First-principles data

- monoclinic BiO2 in C2/c, No. 15: r2SCAN+U+rVV10 lattice thermal conductivity in its best direction at 300 K by the Boltzmann equation in r2SCAN+U 6.58 W/(m K), rise in the lattice thermal conductivity in r2SCAN+U with dispersion forces at 300 K with one isotope of each element 0.00 %
- rhombohedral ZnBeS2 in R3m, No. 160: HSE06+D3 theoretical least direct gap 4.60 eV, density 3.49 g/cm³, energy above competing phases 62 meV/atom